r²SCAN run on ordered InP₀.₇₅As₀.₂₅ (#25), Sb substituting for As, substitution level 1/4 finished: a-axis length = 4.229 Å, unit cell dimension b = 8.464 Å, lattice parameter c = 5.983 Å, mean dopant–neighbour distance over the 4 closest atoms = 2.766 Å, atomic volume change ΔΩ/Ω_0 = 1.369 %
r²SCAN run on BaAuO₂ (#12) finished: a-axis length = 7.335 Å, unit cell dimension b = 10.18 Å, lattice parameter c = 3.868 Å, D_calc = 8.424 g cm⁻³, average nearest-neighbour interatomic distance = 2.193 Å, β (conventional cell) = 90.20 deg
r²SCAN run on Mg₂NiIn₈ (#123) finished: a-axis length = 4.528 Å, lattice parameter c = 12.23 Å
r²SCAN run on hexagonal close-packed Ti, Ga at a substitutional site, substitution level 1/36 finished: a-axis length = 2.927 Å, lattice parameter c = 4.633 Å, mean dopant–neighbour distance over the 12 closest atoms = 2.866 Å, atomic volume change ΔΩ/Ω_0 = -0.692 %
r²SCAN run on ordered Ga₀.₄Al₀.₆ (#166), Pb substituting for Al (next to 6 Al and 6 Ga), substitution level 1/21 finished: a-axis length = 2.925 Å, lattice parameter c = 34.41 Å, mean dopant–neighbour distance over the 12 closest atoms = 3.034 Å, atomic volume change ΔΩ/Ω_0 = 3.790 %
r²SCAN run on SrNi₄In₂ (#140), Al substituting for In, substitution level 1/8 finished: a-axis length = 7.810 Å, lattice parameter c = 7.723 Å, mean dopant–neighbour distance over the 8 closest atoms = 2.512 Å, atomic volume change ΔΩ/Ω_0 = -3.139 %
PBEsol run on Rh2Ni2Cu3 (C2/m) finished: a-axis length = 4.473 Å, unit cell dimension b = 2.585 Å, lattice parameter c = 14.51 Å, D_calc = 10.23 g cm⁻³, average nearest-neighbour interatomic distance = 2.504 Å, mean Rh–neighbor distance (12 nearest neighbors) = 2.585 Å
PBEsol run on MoAl12 (Im-3), Co substituting for Al, 4.17% Co finished: a-axis length = 7.485 Å, mean dopant–neighbour distance over the 11 closest atoms = 2.711 Å, atomic volume change ΔΩ/Ω_0 = -2.017 %
r²SCAN run on Ti5NbAl2C4 (P-3m1), Pb substituting for Al, 16.7% Pb finished: a-axis length = 3.101 Å, lattice parameter c = 18.73 Å, mean dopant–neighbour distance over the 12 closest atoms = 3.023 Å, atomic volume change ΔΩ/Ω_0 = 1.107 %
PBEsol run on Hf₄CrN₃ (#194), Ti substituting for Hf (3-fold site), Ti doping level: 4.17% finished: a-axis length = 3.145 Å, lattice parameter c = 24.34 Å, mean dopant–neighbour distance over the 3 closest atoms = 2.080 Å, atomic volume change ΔΩ/Ω_0 = -0.580 %
r²SCAN run on Cd₅ZnTe₆ (#6) finished: a-axis length = 7.941 Å, unit cell dimension b = 4.582 Å, lattice parameter c = 11.24 Å
PBEsol run on NbIr (#11) finished: a-axis length = 2.820 Å, unit cell dimension b = 4.575 Å, lattice parameter c = 4.898 Å, D_calc = 15.04 g cm⁻³, average nearest-neighbour interatomic distance = 2.635 Å, β (conventional cell) = 95.07 deg; vs experiment: NbIr (L1_0, P4/mmm): density = 15.2 g/cm³